gallium(III) arsenide (GaAs), As–vacancy complex (As_Ga–V_Ga), charge -2, spin 1/2, about Cs symmetry, nucleus: As with 3 Ga at 2.47 to 2.51 Å and 1 As at 2.54 Å, 4.19 Å from the atom with the most spin, mean of 2 alike by DD-PBE0 on HSE06 geometries -> ⁷⁵As nuclear quadrupole coupling constant 112 MHz, spin-up minus spin-down electron count in the atom's Voronoi cell 0.135 electrons